| Formula | System | Functional | Remark | Spectral width of the emission at T = 0 K (h⁺ capture, initial q = -1) [eV] |
|---|---|---|---|---|
| baddeleyite-type hafnium oxide | complex of a substitutional Ti impurity at the Hf site and the N interstitial, net spin moment: 1 μB for charge 0, 0 μB for charge -1 | DD-r2SCAN | one charge is never the lowest (negative U); the host also self-traps holes; such values missed their lab check | 0.58 |